[r2SCAN with HSE06 band edges] t-ZrO2, cobalt dopant on a zirconium site (Co_Zr) (remark: less sure for a partly filled d or f shell; the host's gap may be too narrow; this method missed its lab check): (0/−) thermodynamic transition level above the valence band edge = 1.59 eV, (0/−) thermodynamic transition level below the conduction band edge = 4.12 eV, (−/2−) thermodynamic transition level above the valence band edge = 2.49 eV, (−/2−) thermodynamic transition level below the conduction band edge = 3.22 eV
[DD-RSH-CAM] Zn4SeS3 in P-43m, interstitial P, an ordered alloy (remark: a lower state may be missing; this method missed its lab check): (3+/+) thermodynamic transition level above the valence band edge = 0.84 eV, (3+/+) thermodynamic transition level below the conduction band edge = 2.86 eV, (+/0) thermodynamic transition level above the valence band edge = 1.65 eV, (+/0) thermodynamic transition level below the conduction band edge = 2.05 eV, (0/−) thermodynamic transition level above the valence band edge = 2.44 eV, (0/−) thermodynamic transition level below the conduction band edge = 1.27 eV
[DFT-HSE06] β-Si3N4, vacancy–hydrogen complex (V_Si–H_i), spin state with total moment 0 μB for defect charge -1 and 1 μB for defect charge -2, metastable form of the defect at charge -2 (remark: one charge is never the lowest (negative U)): (−/2−) thermodynamic transition level above the valence band edge = 2.64 eV, (−/2−) thermodynamic transition level below the conduction band edge = 3.13 eV
[DFT-r2SCAN] BN in F-43m, C on B's site next to Mg on B's site, in its lowest form at each charge (remark: not checked against measurements): (0/2−) thermodynamic transition level above the valence band edge = 4.91 eV, pressure coefficient of ε(0/-2) − EV = 17 meV/GPa, shift per unit pressure of the (0/-2) trap depth measured from the conduction band edge, EC − ET = -14 meV/GPa
[DD-r2SCAN] zincblende InP in #216, indium antisite on the phosphorus site (In_P), total magnetization (μB): 2 for q = +2, 3 for q = +1 (remark: the spin is unsure): (2+/+) thermodynamic transition level above the valence band edge = 0.18 eV, (2+/+) thermodynamic transition level below the conduction band edge = 1.30 eV
[DFT-HSE06] ordered Ga0.25Al0.75P in #215, interstitial manganese atom (Mn_i), alloy with ordered site occupancies (remark: a lower state may be missing; less sure for a partly filled d or f shell; this method missed its lab check): (2+/+) thermodynamic transition level above the valence band edge = 1.44 eV, (2+/+) thermodynamic transition level below the conduction band edge = 0.87 eV, (+/0) thermodynamic transition level above the valence band edge = 2.05 eV, (+/0) thermodynamic transition level below the conduction band edge = 0.25 eV
[DD-RSH-CAM] orthorhombic Sb2Se3 in Pnma, N on Se's site, on the 4c site with 3 Sb neighbours at a mean 2.87 Å (remark: this method missed its lab check): (+/−) thermodynamic transition level above the valence band edge = 0.37 eV, (+/−) thermodynamic transition level below the conduction band edge = 1.00 eV
[DFT-HSE06] cristobalite-like GeSe2 in I-42d, Ir on Ge's site (remark: spin-orbit coupling matters here, and is left out; less sure for a partly filled d or f shell; the carriers may be the host's own; the host's gap may be too narrow): (−/3−) thermodynamic transition level above the valence band edge = 1.97 eV, (−/3−) thermodynamic transition level below the conduction band edge = 0.47 eV